Calculated properties

Crystal, Space group, Method, Vzz(Pt) [×10²¹ V/m²], Asymmetry parameter of the electric field gradient at Pt
La2Rh4PtSb3, P-4m2, r2SCAN, -4.56, 0.00